When trigonal Cs₂NaInH₆ (P3̄m1) is calculated with r2SCAN, the cell volume per atom is 18 Å3/atom.

We ran r2SCAN on tetragonal LaAuZn₄Si₂ (P4/mmm) and found that its cell volume per atom is 18 Å3/atom.

We ran r2SCAN on RbAgTa2O6 (Fm-3m) and found that its cell volume per atom is 13 Å3/atom.

When tetragonal ThPtGe (I4₁md) (spin-restricted) is calculated with r2SCAN, the cell volume per atom is 22 Å3/atom.